DFT results

N substituting for O near the a-HfO₂/a-In₃GaZn₂O₈ interface, z = 0.5 Å into a-In₃GaZn₂O₈ (z = 0 at interface 1), bonding neighbors: 1 Ga, 1 Hf, 1 Zn
functional: HISS
remark: one site in one model; includes a wider rearrangement of the stack; not converged with the cell's size; the same calculation in HSE06 missed its lab check
+5/0 CTL referenced to the VBM of amorphous In₃GaZn₂O₈: 2.01 eV